Calculated properties

[the Bethe-Salpeter equation (on r²SCAN's bands)] NaGaOSe (P-62m): BSE binding energy of the lowest singlet exciton = 0.498 eV, energy of the first bright exciton relative to the lowest singlet exciton = 0.000 meV, energy of the first non-dark singlet exciton relative to the lowest singlet = 0.000 meV, total oscillator strength of the first bright excitonic transition = 2.93 per nm³, lowest bright exciton oscillator strength for optimally polarised light = 8.8 per nm³
[r²SCAN+rVV10] Cu4ZrTe4 (P-43m): CBM effective mass = 1.01 mₑ
[r²SCAN+D4] NbTe4I (P-1): CBM effective mass = 0.80 mₑ
[HSE06 with spin-orbit coupling] KHgBi (P63/mmc): SOC-included electronic gap at the HSE06 level = 0.73 eV, HSE06 topological band gap = 0.73 eV
[r²SCAN+D4] MoTe2O7 (Pmn21) (remark: without LO-TO splitting): highest-frequency Γ mode without LO–TO splitting = 920 cm⁻¹
[r²SCAN+rVV10] RbNaTiSe3 (C2/c): magnetization M = 0.00 μB per atom
[DFT (r2SCAN)] BaSi (Cmcm): crystal density = 4.34 g/cm^3, E_hull (compound itself excluded from the hull) = -30 meV/atom, cohesive energy = 3.88 eV atom⁻¹, density of states at the Fermi level = 0.24 per eV per atom; vs measured: density = 4.433 g/cm³ (X-ray)
[r²SCAN+rVV10] LaRuH4 (Cmcm): crystal density = 6.65 g/cm^3, E_hull (compound itself excluded from the hull) = -17 meV/atom, cohesive energy = 3.93 eV atom⁻¹, density of states at the Fermi level = 0.22 per eV per atom
[Boltzmann equation in PET-OMat, on a structure that the potential relaxed and DFT didn't] trilithium vanadate (P-43m), temperature: 300: wave-like tunneling fraction of κ_L at 300 K from the Boltzmann transport equation with a machine learning potential = 3 %, four-phonon scattering rate normalized to the total rate for heat-carrying phonons at 300 K (BTE with MLP force constants) = 7 %, phonon mean free path at 50% cumulative lattice thermal conductivity at 300 K (BTE, machine-learning potential) = 24.3 nm
[DFT (r2SCAN)] TaO2(OCN) (P21) (remark: without LO-TO splitting): highest-frequency Γ mode without LO–TO splitting = 2367 cm⁻¹
[r²SCAN+rVV10] ThBiSb (P4/nmm): formation energy = -0.84 eV atom⁻¹
[DFT (r2SCAN)] LiPtBi2 (P-3m1): magnetization M = 0.00 μB per atom